First-principles data

| Compound | Space group | Case | Method | Remark | Result |
|---|---|---|---|---|---|
| MgZn3GaAsSe4 | R3m | bands: hse06, direction: fastest, kelvin: 300, field: 100, length: 50 | ensemble Monte Carlo (on r2SCAN's valleys corrected by HSE06) | - | average electron transit velocity for the first 50 nm traveled in a 100 kV/cm field 3.83 10⁷ cm/s; μe along the field (Monte Carlo) 1300 cm² V⁻¹ s⁻¹ |
| NaBaTiNbO6 | No. 160 | - | DD-r2SCANH with spin-orbit coupling | - | calculated E_gap 4.09 eV |
| V2B2C | R-3m | - | GGA-PBEsol | - | modulus of elasticity in shear 210 GPa; Young's modulus E 510 GPa |
| BaPb2F6 | No. 189 | - | r2SCAN+rVV10 | - | formation energy from the elements -3.12 eV atom⁻¹ |
| MgCdZnAs2 | No. 156 | - | r2SCAN+rVV10 | - | incompressibility 64 GPa |
| HfTa9Nb2C6 | No. 8 | - | r2SCAN, intrinsic part, bands filled at 300 K | - | r2SCAN spin Hall conductivity with spin polarization parallel to the spin current 319 ħ/e S/cm; spin Hall conductivity (r2SCAN) -911 ħ/e S/cm |
| La5Mo2O12 | No. 5 | - | r2SCAN+U | - | cell volume per atom 15.5 Å3/atom |
| KAgZnTe2 | No. 62 | temperature: 300 | Boltzmann equation in the hybrid HSE06 | - | avg. phonon linewidth/frequency (300 K, BTE, HSE06) 9.06 % |
| NaCdIn3P4 | No. 160 | temperature: 300 | Boltzmann equation in PET-MAD, on a structure that the potential relaxed and DFT didn't | - | relative coherence contribution to the lattice thermal conductivity at 300 K (BTE, machine-learned potential) 6.67 %; proportion of heat-carrying phonon scattering due to 4-phonon interactions at 300 K (Peierls-Boltzmann equation, machine-learning force field) 13.9 %; phonon mean-free-path at a normalised accumulated thermal conductivity of 0.5 at 300 K (Peierls–Boltzmann equation, ML interatomic potential) 7.3 nm; κL along a at 300 K (MLIP, BTE) 2.28 W/(m·K); BTE-calculated LTC along the b axis at 300 K using a machine-learning force field (MLFF) 2.28 W/(m·K); κL along c at 300 K (MLIP-BTE) 0.49 W/(m·K) |
| ordered W0.5Mo0.5Te2 | No. 187 | - | HSE06 hybrid DFT | - | magnetic moment 0.00 Bohr magnetons per atom |
| Co3Mn7O11 | No. 4 | temperature: 300 | Boltzmann equation in r2SCAN+U | without scattering by spins | κl,avg at T = 300 K from r²SCAN+U 2.22 W/(m·K); minimum over directions of the lattice thermal conductivity κl at 300 K from Boltzmann transport using r2SCAN with a Hubbard U correction 1.65 W/(m·K); ratio of maximum to minimum directional lattice thermal conductivity at 300 K from the Boltzmann transport equation with r2SCAN+U 1.75 |
| MgSi7C7 | P3m1 | - | r2SCAN meta-GGA | - | incompressibility 203 GPa |